monoclinic GeNa2O24P6Sb2Sr in No. 15 was studied in r2SCAN, where its weighted surface energy of the Wulff shape equals 0.78 J/m2, its Wulff area fraction of the main facet family equals 44 %, its flatness of the Wulff construction equals 1.93, its elongation of the equilibrium crystal habit equals 1.18 and its formation energy at a particle size of 5 nm equals -2.177 eV per atom.

Within r2SCAN, hexagonal LiS8TaW3 in No. 194 (face: (0 0 1)) is found to have a weighted surface energy of the Wulff shape of 0.42 J/m2, a flatness of the Wulff construction of 6.3, an elongation of the equilibrium crystal habit of 1, a particle sphericity from the Wulff construction of 0.56 and a formation energy at a particle size of 5 nm of -0.976 eV per atom.

Within r2SCAN+rVV10, KGaSiTe4 in P4/nbm is found to have a weighted surface energy of the Wulff shape of 0.26 J/m2, a Wulff area fraction of the main facet family of 44 %, a flatness of the Wulff construction of 1, an elongation of the equilibrium crystal habit of 2.26, a particle sphericity from the Wulff construction of 0.85 and a formation energy at a particle size of 5 nm of -0.441 eV per atom.

triclinic BiCa3CsO16Ta2Ti3 in No. 2 was studied in r2SCAN, where its weighted surface energy of the Wulff shape equals 0.56 J/m2, its Wulff area fraction of the main facet family equals 65 %, its flatness of the Wulff construction equals 3.5, its elongation of the equilibrium crystal habit equals 1.03, its particle sphericity from the Wulff construction equals 0.69 and its formation energy at a particle size of 5 nm equals -3.011 eV per atom.

Within r2SCAN, tetragonal FeNi3 in No. 139 is found to have a weighted surface energy of the Wulff shape of 2.34 J/m2, a flatness of the Wulff construction of 1.01, an elongation of the equilibrium crystal habit of 1, a particle sphericity from the Wulff construction of 0.94 and a formation energy at a particle size of 5 nm of 0.105 eV per atom.

Ba3MgZn2O6 in P3112 was studied in r2SCAN (remark: with most of the surface rearranged), where its weighted surface energy of the Wulff shape equals 0.95 J/m2, its Wulff area fraction of the main facet family equals 58 %, its flatness of the Wulff construction equals 1.03, its elongation of the equilibrium crystal habit equals 1, its particle sphericity from the Wulff construction equals 0.95 and its formation energy at a particle size of 5 nm equals -2.321 eV per atom.

Within r2SCAN+rVV10, trigonal GaSb5 in No. 156 is found to have a weighted surface energy of the Wulff shape of 0.47 J/m2, a Wulff area fraction of the main facet family of 26 %, a flatness of the Wulff construction of 1.44, an elongation of the equilibrium crystal habit of 1, a particle sphericity from the Wulff construction of 0.92 and a formation energy at a particle size of 5 nm of 0.091 eV per atom.

Within r2SCAN+rVV10, tetragonal Ga9Li2NaNb4Ti4 in No. 129 is found to have a weighted surface energy of the Wulff shape of 0.54 J/m2, a Wulff area fraction of the main facet family of 76 %, a flatness of the Wulff construction of 6.1, an elongation of the equilibrium crystal habit of 1, a particle sphericity from the Wulff construction of 0.56 and a formation energy at a particle size of 5 nm of -0.251 eV per atom.

Within r2SCAN, triclinic NaO5V2 in No. 2 is found to have a weighted surface energy of the Wulff shape of 0.58 J/m2 and a flatness of the Wulff construction of 1.47.

Within PBEsol, Y2Si2O7 in Pcca is found to have a weighted surface energy of the Wulff shape of 0.63 J/m2, a Wulff area fraction of the main facet family of 46 %, a flatness of the Wulff construction of 1.64, an elongation of the equilibrium crystal habit of 1.04, a particle sphericity from the Wulff construction of 0.78 and a formation energy at a particle size of 5 nm of -3.160 eV per atom.

tetragonal BiSnTa8W11 in No. 99 was studied in r2SCAN, where its weighted surface energy of the Wulff shape equals 0.66 J/m2, its Wulff area fraction of the main facet family equals 83 %, its flatness of the Wulff construction equals 9.46, its elongation of the equilibrium crystal habit equals 1 and its particle sphericity from the Wulff construction equals 0.45.

Within r2SCAN+rVV10, orthorhombic CLaO7Re in No. 45 is found to have a weighted surface energy of the Wulff shape of 0.38 J/m2, a Wulff area fraction of the main facet family of 38 % and a flatness of the Wulff construction of 1.73.

Within r2SCAN+D4, ζ-O5V2 is found to have a weighted surface energy of the Wulff shape of 0.30 J/m2, a Wulff area fraction of the main facet family of 45 %, a flatness of the Wulff construction of 2.03, an elongation of the equilibrium crystal habit of 1.15, a particle sphericity from the Wulff construction of 0.79 and a formation energy at a particle size of 5 nm of -2.412 eV per atom.

Within r2SCAN, trigonal C5Pb2Zr6 in No. 164 is found to have a weighted surface energy of the Wulff shape of 0.55 J/m2, a Wulff area fraction of the main facet family of 77 %, a flatness of the Wulff construction of 6.43, an elongation of the equilibrium crystal habit of 1, a particle sphericity from the Wulff construction of 0.53 and a formation energy at a particle size of 5 nm of -0.708 eV per atom.

tetragonal CsCu4Ni20Te4W4 in No. 123 was studied in r2SCAN+rVV10, where its weighted surface energy of the Wulff shape equals 0.69 J/m2, its Wulff area fraction of the main facet family equals 70 %, its flatness of the Wulff construction equals 4.64, its elongation of the equilibrium crystal habit equals 1, its particle sphericity from the Wulff construction equals 0.64 and its formation energy at a particle size of 5 nm equals 0.035 eV per atom.

tetragonal ordered Na0.5Li0.5Sr2Co8Al6Si2 in No. 123 was studied in r2SCAN, where its weighted surface energy of the Wulff shape equals 0.65 J/m2, its Wulff area fraction of the main facet family equals 72 %, its flatness of the Wulff construction equals 5.52, its elongation of the equilibrium crystal habit equals 1 and its formation energy at a particle size of 5 nm equals -0.311 eV per atom.

Zr3O in P63/mcm was studied in r2SCAN, where its weighted surface energy of the Wulff shape equals 1.85 J/m2, its flatness of the Wulff construction equals 1, its elongation of the equilibrium crystal habit equals 1.07, its particle sphericity from the Wulff construction equals 0.96 and its formation energy at a particle size of 5 nm equals -1.177 eV per atom.

Within r2SCAN+rVV10, NaCaMgZrCo3Si3 in P4/nmm is found to have a weighted surface energy of the Wulff shape of 0.64 J/m2, a Wulff area fraction of the main facet family of 75 %, a flatness of the Wulff construction of 5.76, an elongation of the equilibrium crystal habit of 1, a particle sphericity from the Wulff construction of 0.58 and a formation energy at a particle size of 5 nm of -0.357 eV per atom.

Within r2SCAN+rVV10, trigonal ordered NaMo3Se1.5S1.5 in No. 147 is found to have a weighted surface energy of the Wulff shape of 0.40 J/m2, a Wulff area fraction of the main facet family of 86 %, a flatness of the Wulff construction of 1, an elongation of the equilibrium crystal habit of 4.4, a particle sphericity from the Wulff construction of 0.73 and a formation energy at a particle size of 5 nm of -0.709 eV per atom.

Within r2SCAN, LiCu3Rh6O12 in P-31m is found to have a weighted surface energy of the Wulff shape of 0.54 J/m2, a Wulff area fraction of the main facet family of 69 %, a flatness of the Wulff construction of 4.69, an elongation of the equilibrium crystal habit of 1, a particle sphericity from the Wulff construction of 0.63 and a formation energy at a particle size of 5 nm of -0.830 eV per atom.

tetragonal CaCo7Si3 in No. 129 was studied in r2SCAN, where its weighted surface energy of the Wulff shape equals 0.89 J/m2, its Wulff area fraction of the main facet family equals 68 %, its flatness of the Wulff construction equals 3.96, its elongation of the equilibrium crystal habit equals 1, its particle sphericity from the Wulff construction equals 0.66 and its formation energy at a particle size of 5 nm equals -0.184 eV per atom.

Within r2SCAN, Sc2Ge3Te in Cmcm is found to have a weighted surface energy of the Wulff shape of 0.39 J/m2, a Wulff area fraction of the main facet family of 63 %, a flatness of the Wulff construction of 3.61, an elongation of the equilibrium crystal habit of 1.12, a particle sphericity from the Wulff construction of 0.69 and a formation energy at a particle size of 5 nm of -0.631 eV per atom.

CaBi2O4 in P42/mbc was studied in r2SCAN, where its weighted surface energy of the Wulff shape equals 0.48 J/m2, its Wulff area fraction of the main facet family equals 46 %, its flatness of the Wulff construction equals 1, its elongation of the equilibrium crystal habit equals 1.34, its particle sphericity from the Wulff construction equals 0.91 and its formation energy at a particle size of 5 nm equals -1.756 eV per atom.

Within r2SCAN+rVV10, trigonal As2CaHgSn2 in No. 164 (face: (0 0 1)) is found to have a weighted surface energy of the Wulff shape of 0.42 J/m2, a Wulff area fraction of the main facet family of 31 %, a flatness of the Wulff construction of 1.49, an elongation of the equilibrium crystal habit of 1 and a formation energy at a particle size of 5 nm of -0.390 eV per atom.

Within r2SCAN+U+rVV10, Li2Ni6O7 in R-3m (face: (1 0 13)) is found to have a weighted surface energy of the Wulff shape of 0.98 J/m2, a Wulff area fraction of the main facet family of 55 %, a flatness of the Wulff construction of 2.3, an elongation of the equilibrium crystal habit of 1, a particle sphericity from the Wulff construction of 0.75 and a formation energy at a particle size of 5 nm of -1.295 eV per atom.

tetragonal P2Ru2Tl in No. 139 (face: (0 0 1)) was studied in r2SCAN, where its weighted surface energy of the Wulff shape equals 0.44 J/m2, its Wulff area fraction of the main facet family equals 77 %, its flatness of the Wulff construction equals 6.37, its elongation of the equilibrium crystal habit equals 1, its particle sphericity from the Wulff construction equals 0.55 and its formation energy at a particle size of 5 nm equals -0.286 eV per atom.

Within r2SCAN, orthorhombic Zr in No. 63 is found to have a weighted surface energy of the Wulff shape of 1.75 J/m2, a Wulff area fraction of the main facet family of 21 %, a flatness of the Wulff construction of 1, an elongation of the equilibrium crystal habit of 1.01, a particle sphericity from the Wulff construction of 0.96 and a formation energy at a particle size of 5 nm of 0.340 eV per atom. As measured, Zr (α (hcp), P63/mmc) has a mean surface energy of 1.9 J/m².

HfZr3Si5Se in Cmcm was studied in r2SCAN, where its weighted surface energy of the Wulff shape equals 0.59 J/m2, its Wulff area fraction of the main facet family equals 74 %, its flatness of the Wulff construction equals 5.61, its elongation of the equilibrium crystal habit equals 1.08, its particle sphericity from the Wulff construction equals 0.57 and its formation energy at a particle size of 5 nm equals -0.780 eV per atom.

Within r2SCAN, rhombohedral ordered Zr0.8Ti0.2C in No. 166 is found to have a weighted surface energy of the Wulff shape of 1.67 J/m2, a Wulff area fraction of the main facet family of 100 %, a flatness of the Wulff construction of 1, an elongation of the equilibrium crystal habit of 1, a particle sphericity from the Wulff construction of 0.81 and a formation energy at a particle size of 5 nm of -0.765 eV per atom.

Cs2VSe3 in C2/m was studied in r2SCAN+rVV10, where its weighted surface energy of the Wulff shape equals 0.23 J/m2, its Wulff area fraction of the main facet family equals 33 %, its flatness of the Wulff construction equals 1.02, its elongation of the equilibrium crystal habit equals 1.25, its particle sphericity from the Wulff construction equals 0.89 and its formation energy at a particle size of 5 nm equals -1.213 eV per atom.

triclinic Cr22KS36 in No. 2 was studied in r2SCAN, where its weighted surface energy of the Wulff shape equals 0.22 J/m2 and its Wulff area fraction of the main facet family equals 78 %.

Within r2SCAN, ZnTa27WSi8N40 in P3m1 (remark: with most of the surface rearranged) is found to have a weighted surface energy of the Wulff shape of 0.20 J/m2, a Wulff area fraction of the main facet family of 95 %, a flatness of the Wulff construction of 34.72, an elongation of the equilibrium crystal habit of 1 and a particle sphericity from the Wulff construction of 0.21.